Calculated properties

ordered PtGeTe₀.₅Se₀.₅ in P2₁, -1% uniaxial strain parallel to [010]
functional: r²SCAN
energy relative to the unstrained structure: 1.487 meV per atom
axial stress under uniaxial loading (tensile positive): -2.341 GPa

TiCo₂Sn in P4/mmm, (001) biaxial strain, ε = +0.5%
functional: MACE-MPA-0 (machine-learned potential)
energy relative to the unstrained structure: 0.574 meV per atom
mean in-plane normal stress in the tension-positive convention: 1.302 GPa

vanadium digermanide in P6₂22, (0001) biaxial strain, ε = -1%
functional: GGA-PBEsol
energy relative to the unstrained structure: 3.167 meV per atom
mean in-plane normal stress in the tension-positive convention: -3.484 GPa

MgCdZn₄O₆ in P3, (0001) biaxial strain, ε = -3%
functional: GGA-PBEsol
energy relative to the unstrained structure: 14.02 meV per atom
mean in-plane normal stress in the tension-positive convention: -5.953 GPa

PtIn2GeO6 in R3, +1.2% uniaxial strain along [0001]
functional: vdW-DF2
energy relative to the unstrained structure: 0.374 meV per atom
axial stress under uniaxial loading (tensile positive): 0.874 GPa

Mn₃Sn₂ in Pnma, (001) biaxial strain, ε = -2.25%
functional: HSE12
remark: doubtful
energy relative to the unstrained structure: 9.039 meV per atom
mean in-plane normal stress in the tension-positive convention: -3.097 GPa

ordered Ag₂GeS₂Te₀.₅Se₀.₅ in Cm, (001) plane strained biaxially by +2%, remaining dimensions unchanged
functional: GGA-PBEsol
energy relative to the unstrained structure: 6.618 meV per atom
mean in-plane normal stress in the tension-positive convention: 2.344 GPa

HgPb3Se2Te2 in Cmmm, +2.4% biaxial strain in the (010) plane, other dimensions held
functional: SevenNet-l3i5 (machine-learned potential)
energy relative to the unstrained structure: 11.98 meV per atom
mean in-plane normal stress in the tension-positive convention: 2.365 GPa

Hf₂CAs in P6₃/mmc, (0001) biaxial strain, ε = -2%
functional: PET-MAD-S 1.6 (machine-learned potential)
energy relative to the unstrained structure: 12.29 meV per atom
mean in-plane normal stress in the tension-positive convention: -6.465 GPa

dichromium carbide in Fddd, (001) biaxial strain, ε = -1.5%
functional: MACE-MPA-0 (machine-learned potential)
energy relative to the unstrained structure: 9.244 meV per atom
mean in-plane normal stress in the tension-positive convention: -11.80 GPa

TaNbN in Cm, (001) biaxial strain, ε = +0.75%
functional: PET-OMAD-S (machine-learned potential)
energy relative to the unstrained structure: 1.584 meV per atom
mean in-plane normal stress in the tension-positive convention: 2.556 GPa

beta1-trinickel silicide, (110) biaxial strain, ε = -1%
functional: GFN1-xTB (tight binding)
energy relative to the unstrained structure: 0.223 meV per atom
mean in-plane normal stress in the tension-positive convention: -0.732 GPa